Simulation summary

HfMoWN$_3$ (Imm2, #44) was studied in HSEsol, where its density of states within about 0.2 eV of the Fermi energy equals 0.385 states/eV per atom.
Within DFT (LDA), PbAg2GeO4 (I222) (remark: doubtful: it includes the strain energy of another functional's geometry) is found to have an enthalpy of formation of -1.05 eV atom⁻¹.
Within DD-RSH-CAM, Na$_2$TlNbO$_4$ (I-42m, #121) (ε$_{biax}$ = -1% in the (110) plane) is found to have a calculated band-gap energy of 5.66 eV.
C$_8$H$_{32}$N$_4$O$_{16}$P$_4$ (I-4, #82) (pressure: 4 GPa) was studied in rVV10 (remark: doubtful), where its hole conductivity effective mass (directional harmonic mean) equals 5.832 m_0.
Within PBEsol+DMFT, Sc2MnCo3 (P-3m1) is found to have a max. long-lived d moment (PM state) of 3.515 Bohr magnetons and an instantaneous d-shell moment (maximum over sites) of 3.682 Bohr magnetons.
Ti8Ru3Ag (P4/mmm) was studied in DFT (r2SCAN), where its enthalpy of formation equals -0.43 eV atom⁻¹.
Within DFT (r2SCAN), Fe$_4$CoPd$_3$ (P4/mmm, #123) is found to have an enthalpy of formation of -0.12 eV atom⁻¹.
Rh$_2$Zn$_3$Pt$_3$ (C222, #21) was studied in PET-OMAD-S (machine-learned potential), where its bulk elastic modulus equals 213 GPa.
Hf$_2$Ta$_2$S$_5$Se$_3$ (P3m1, #156) (pressure: 6 GPa) was studied in rev-vdW-DF2, where its density of states within about 0.4 eV of the Fermi energy equals 0.348 states/eV per atom.
Within TM, CuPtCo2O4 (P2/c) is found to have a calculated band-gap energy of 0.00 eV.
Within DFT (r2SCAN), Sr2Ca2SiGe (Imma) (-3% biaxial strain in the (001) plane) is found to have a V/N of 30.4 Å^3/atom.
Within SCC-DFTB+LJ (tight binding), C$_{44}$H$_{34}$N$_2$O$_6$ (P-1, #2) is found to have a calculated minimum vertical band gap of 1.304 eV.